Calculated properties

Task: estimate the r2SCAN meta-GGA result for Ag₂KCs₃As₂ in #6.
Answer: computed lowest direct bandgap 1.272 eV